{"formula": "Ba3HfO5", "sg": "I-42m", "xc": "r2SCAN meta-GGA", "formation energy [eV/atom]": -3.18}
{"formula": "Mg7Th2O11", "sg": "P4/nmm", "xc": "r2SCAN+U", "formation energy [eV/atom]": -3.37}
{"formula": "HfRe4Y", "sg": "P63mc", "xc": "r2SCAN meta-GGA", "formation energy [eV/atom]": -0.31}
{"formula": "AgAl2CuS4", "sg": "I-4", "xc": "HSE06 hybrid DFT", "formation energy [eV/atom]": -0.94}
{"formula": "AsInMg4Te4", "sg": "Cmc21", "xc": "HSE06 hybrid DFT", "formation energy [eV/atom]": -0.87}
{"formula": "Mg2HgZn2Se5", "sg": "I-4m2", "xc": "r2SCAN+rVV10", "formation energy [eV/atom]": -0.94}
{"formula": "L12 AuPd3", "sg": "Pm-3m", "xc": "r2SCAN meta-GGA", "formation energy [eV/atom]": -0.05}
{"formula": "K2ZnMo2O8", "sg": "P-3m1", "xc": "r2SCAN meta-GGA", "formation energy [eV/atom]": -2.08}